Formula & Symmetry & Case & Functional & Remark & Result & expt. \\
\hline
cubic PbGe & F$\bar{4}$3m, #216 & - & LDA & - & density of states within about 0.4 eV of the Fermi level 0.109 states/eV per atom & - \\
Ti4CS & I-4m2 & - & PET-OMat-S (machine-learned potential) & without LO-TO splitting & highest zone-center phonon frequency 663 cm-1 & - \\
Bi2Te3 & - & neutral Bi-on-Te antisite (6-fold site) in a sheet, 35-atom cell & HSE & - & ionization energy 5.6 eV & - \\
monoclinic TiMoAl$_6$ & C2/m, #12 & cadmium-for-aluminum substitution (next to 8 Al, 3 Mo and 1 Ti), 1 out of 18 & MS2 & - & density of states within about 0.4 eV of the Fermi level 0.292 states/eV per atom & - \\
trigonal ordered Sc$_{0.5}$Al$_{0.5}$N (11$\bar{2}$0) surface & P3m1, #156 & film 10.0 angstroms in thickness & GGA-PBE & - & electron affinity 1.7 eV & - \\
ZrTa4C5 & C2/m & neutral C vacancy (next to 5 Ta and 1 Zr), 30-atom cell, from the pure elements & GGA-PBEsol & - & formation energy 0.6 eV & - \\
CuPt-type In$_{0.5}$Al$_{0.5}$P & - & - & PW91 & - & theoretical band gap 1.4 eV & In0.5Al0.5P (alloy, F-43m): smallest direct gap 2.61 eV (film, 6e+17 carriers per cm³, p-type cladding layer in laser structure, photoreflectance) \\
NbSnPtS$_6$ & - & sheet & GGA-PBEsol & - & formation energy -0.6 eV/atom & - \\